Simulation summary

Calculations on CH2CHC adsorbed on Mo(321) with rev-vdW-DF2 (remark: this method missed its lab check) yield a formation energy (reference species: CH4(g), H2(g)) of 1.49 eV.
Calculations on Pt on Te's site in free-standing monolayer 2H-MoTe2 with r2SCAN+rVV10 + SOC (remark: such values missed their lab check) yield an E(+/0) - E_VBM of -0.23 eV, a donor ionization energy (+/0) of 1.27 eV, a defect level ε(+1/0) with respect to the vacuum level of -5.18 eV, an acceptor ionization energy (0/−) of 0.96 eV, an E_CBM - E(0/−) of 0.08 eV and a defect level ε(0/-1) with respect to the vacuum level of -3.99 eV.